Compound & Space group & System & Method & Result \\
\hline
FePbGe & Ima2, no. 46 & - & MS-PBEl & DOS within ~0.4 eV of E$_F$ 0.687 states/eV per atom; spin polarisation near the Fermi level -31.73 %; maximum site-projected spin moment 2.574 Bohr magnetons \\
V$_9$Nb$_2$ & C2/m, no. 12 & at 12 GPa & r²SCAN & DOS within ~0.4 eV of E$_F$ 1.441 states/eV per atom \\
Ni$_8$As$_2$P & C2/m, no. 12 & +1.6% biaxial strain in the (001) plane, other dimensions held & HISS & DOS within ~0.4 eV of E$_F$ 0.299 states/eV per atom \\
Hf$_3$C$_2$Sb & P6$_3$/mmc, no. 194 & +1.5% biaxial strain in the (0001) plane & GGA-PBEsol & DOS within ~0.4 eV of E$_F$ 0.350 states/eV per atom; total energy per atom referenced to zero strain 7.158 meV atom⁻¹; mean in-plane stress (negative in compression) 4.921 GPa \\
Pt5Ti2Al7 & Cmmm & on the lattice of Pt5Cu2Al7 & GGA-PBEsol & DOS within ~0.4 eV of E$_F$ 0.565 states/eV per atom \\
Cd$_3$Zn$_3$SeTe$_5$ & P2/m, no. 10 & at 6 GPa & MS-PBEl & DOS within ~0.4 eV of E$_F$ 0.355 states/eV per atom \\
ordered Sr$_{0.5}$Ca$_{0.5}$Ni$_4$Sn$_2$ & I422, no. 97 & - & WC & DOS within ~0.4 eV of E$_F$ 0.744 states/eV per atom \\
AlGaSnBi$_2$ & P4/nmm, no. 129 & - & r²SCAN & DOS within ~0.4 eV of E$_F$ 0.498 states/eV per atom \\
CoNiZnO$_4$ & Imma, no. 74 & at 10 GPa & GGA-PBEsol & DOS within ~0.4 eV of E$_F$ 0.328 states/eV per atom; spin polarisation near the Fermi level 69.66 %; maximum site-projected spin moment 0.778 Bohr magnetons \\
Sr$_3$MnFeO$_7$ & Cmmm, no. 65 & - & r²SCAN+rVV10 & DOS within ~0.4 eV of E$_F$ 0.107 states/eV per atom; spin polarisation near the Fermi level 78.21 %; maximum site-projected spin moment 3.247 Bohr magnetons \\
NbPt & Pnma, no. 62 & - & HSE & DOS within ~0.4 eV of E$_F$ 0.495 states/eV per atom \\
ordered C$_3$Ge$_{1.5}$Si$_{2.5}$ & R3m, no. 160 & - & r²SCAN & DOS within ~0.4 eV of E$_F$ 0.228 states/eV per atom \\